Simulation summary

SnGaYLa in Amm2, #38 | r2SCAN meta-GGA | average volume of lanthanum atoms by Bader partitioning: 25.7 Å3 | average volume of yttrium atoms by Bader partitioning: 19.7 Å3 | average volume of gallium atoms by Bader partitioning: 29.8 Å3 | average volume of tin atoms by Bader partitioning: 37.1 Å3
C18H14Br4N2O6 in P-1, #2 | r2SCAN+rVV10 | density-of-states mass of conduction electrons: 14 m_e | CB effective density of states at 300 K: 1.3e+21 cm⁻³ | gap to the next-higher conduction band: 1.26 eV | hole effective mass: 5.5 m_e | DOS effective mass m*_DOS (holes): 5.3 m_e | effective density of states for holes at T = 300 K: 3.1e+20 cm⁻³
IrMnCaGe2 in I-4m2, #119 | r2SCAN meta-GGA | nearest-neighbour bond length d(Ir–Ge): 2.49 Å | nearest-neighbour bond length d(Mn–Ge): 2.49 Å | nearest-neighbour bond length d(Ca–Ge): 3.14 Å
Rh4BaB4 in P4_2/n, #86 | r2SCAN meta-GGA | Ba 5p electron count per atom (filled states): 5.9 | mean energy of the filled barium 5p states measured from the Fermi level: -12.80 eV | Rh 4d electron count per atom (filled states): 8.2 | mean energy of the filled rhodium 4d states measured from the Fermi level: -3.35 eV | B 2p electron count per atom (filled states): 2.4 | mean energy of the filled boron 2p states measured from the Fermi level: -4.32 eV
YLa2Cs3O6 in C2/m, #12 | HSE06 hybrid DFT | calculated smallest direct gap: 4.03 eV | calculated SOC-corrected band gap: 3.93 eV
Sn3Ag4Ba2Ge in P-4m2, #115 | r2SCAN meta-GGA | ΔH_f: -0.36 eV/atom
MgZn2-type Mg2Ba | r2SCAN meta-GGA | average volume of barium atoms by Bader partitioning: 34.3 Å3 | average volume of magnesium atoms by Bader partitioning: 33.7 Å3
CsGdCdO3 in Cmcm | r2SCAN meta-GGA | splitting between the top valence band and the next same-spin band: 0.00 eV
WYN3 in P2_1/m, #11 | r2SCAN shifted to the HSE06 gap | RI (long-wavelength limit): 2.55 | ε_inf: 6.53 | refractive index n (λ = 589 nm): 2.74 | double refraction at long wavelengths: 0.110 | optical anisotropy Δn (589 nm): 0.190 | E_onset (direct absorption, α = 1/μm): 2.64 eV
Pd5Mn2Mg in I4/mmm, #139 | r2SCAN meta-GGA | average volume of magnesium atoms by Bader partitioning: 5.5 Å3 | average volume of manganese atoms by Bader partitioning: 11.0 Å3 | average volume of palladium atoms by Bader partitioning: 18.5 Å3
KNiC2O6 in R-3, #148 | r2SCAN+U | elastic stiffness C15: -8.4 GPa
WTiSi in Pnma, #62 | r2SCAN meta-GGA | density of states at the Fermi level: 0.42 per eV per atom
AgBiOSe in Pca21 | r2SCAN meta-GGA | density-of-states mass of conduction electrons: 0.25 m_e | CB effective density of states at 300 K: 3.1e+18 cm⁻³ | gap to the next-higher conduction band: 0.09 eV | hole effective mass: 0.67 m_e | DOS effective mass m*_DOS (holes): 1.8 m_e | effective density of states for holes at T = 300 K: 6.1e+19 cm⁻³
Al6Ga3Zn2 in R-3m, #166 | r2SCAN meta-GGA | Al 3p electron count per atom (filled states): 2.2 | mean energy of the filled aluminum 3p states measured from the Fermi level: -4.67 eV
Cu3La4O4S4 in I-42m, #121 | r2SCAN meta-GGA | CIE L*: 49 | colour parameter a*: 0.00 | b*: -7 | metric chroma C*_ab: 7
TlMgAsO4·6H2O in Pmn2_1, #31 | r2SCAN+rVV10 | electron m* (∥ a): 0.95 m_e | conduction-band effective mass along c: 1.6 m_e | effective mass of electrons along the crystallographic b axis: 1.7 m_e
Tb3DyN4 in Pm-3m | r2SCAN meta-GGA | nearest-neighbour bond length d(Dy–N): 2.46 Å | nearest-neighbour bond length d(Tb–N): 2.46 Å
CeBaTlBr6 in P-31c, #163 | r2SCAN+U shifted to the HSE06 gap | RI (long-wavelength limit): 1.68 | ε_inf: 2.84 | refractive index n (λ = 589 nm): 1.71 | double refraction at long wavelengths: 0.032 | optical anisotropy Δn (589 nm): 0.034 | Abbe number V_d: 43
Co(NO3)2·2H2O in P2_1/c, #14 | r2SCAN+U+rVV10 | volume: 9.3 Å³/atom
Ti2AgTe4 in P-1, #2 | r2SCAN+rVV10 | magnetic moment: 0.00 μ_B/atom
Cu2AlS3 in Cc | r2SCAN meta-GGA | bare Drude plasma energy: 2.50 eV | minimum Drude plasma frequency over polarization directions: 2.12 eV | lowest plasmon energy: 1.67 eV | extent of the optically clear region above the plasmon energy: 0.00 eV | solar absorptance α_s (opaque): 70 % | VLT (10 nm film): 89 %
VLa2N3 in C2/c, #15 | r2SCAN meta-GGA | ΔH_f: -1.51 eV/atom
Rb3PaPu2Se6 in C2/m | r2SCAN+rVV10 | Rb 4p electron count per atom (filled states): 6.0 | mean energy of the filled rubidium 4p states measured from the Fermi level: -12.54 eV | Pa 6d electron count per atom (filled states): 2.4 | Pa 5f electron count per atom (filled states): 1.8 | mean energy of the filled protactinium 5f states measured from the Fermi level: -1.39 eV | Pu 6d electron count per atom (filled states): 1.8
Ta2NiZn2O8 in C2/c, #15 | r2SCAN+U shifted to the HSE06 gap | RI (long-wavelength limit): 2.07 | ε_inf: 4.27 | refractive index n (λ = 589 nm): 2.11 | double refraction at long wavelengths: 0.032 | optical anisotropy Δn (589 nm): 0.032 | Abbe number V_d: 36
TlLiKBr3 in P2_1/m, #11 | r2SCAN+rVV10 | magnitude of C_Q(Li): 0.046 MHz | frequency of the uppermost Li NQR line: 0.026 MHz | electric field gradient V_zz at Tl: -5.38 ×10²¹ V/m² | EFG asymmetry parameter η at the Tl site: 0.83
GaPtFe2 in P4/mmm, #123 | r2SCAN meta-GGA | bare plasma frequency ω_pl: 5.10 eV | rms band velocity at the Fermi level: 4.96 ×10⁵ m/s | ρλ: 10.7 ×10⁻¹⁶ Ω m² | smallest intraband plasma frequency: 3.98 eV | ħω_p (max): 5.57 eV | resistivity × MFP along the best axis: 9.40 ×10⁻¹⁶ Ω m²
IrSeCl in P3m1, #156 | r2SCAN+rVV10 | E above hull: 28 meV/atom | cohesion energy: 4.39 eV/atom | mass density: 8.06 g/cm³ | spin-orbit-corrected formation energy per atom: -0.509 eV/atom
In2O5P in P-1, #2 | r2SCAN meta-GGA | elastic stiffness C44: 48.9 GPa | elastic stiffness C55: 57.2 GPa | elastic stiffness C66: 42.6 GPa | elastic stiffness C14: 10.0 GPa | elastic stiffness C15: -3.6 GPa | elastic stiffness C16: -2.4 GPa
Zn3HgRb2F12 in P2_1/m, #11 | r2SCAN meta-GGA | Rb 4p electron count per atom (filled states): 6.0 | mean energy of the filled rubidium 4p states measured from the Fermi level: -7.74 eV | Hg 5d electron count per atom (filled states): 9.7 | mean energy of the filled mercury 5d states measured from the Fermi level: -4.80 eV | Zn 3d electron count per atom (filled states): 9.8 | mean energy of the filled zinc 3d states measured from the Fermi level: -3.95 eV
Lu3Mn3Ga2Si in P-62m | r2SCAN meta-GGA | elastic stiffness C11: 151 GPa | elastic stiffness C12: 32.0 GPa | elastic stiffness C13: 59.2 GPa | elastic stiffness C33: 140 GPa | elastic stiffness C44: 84.7 GPa
Al2Ni9Hf in P4/mmm, #123 | r2SCAN + SOC | hafnium orbital moment m_orb for S ∥ c: -0.002 μ_B | Hf orbital moment for magnetization along the a axis: -0.002 μ_B
YbSiO3 in Pm-3m, #221 | r2SCAN meta-GGA | ΔH_f: -2.96 eV/atom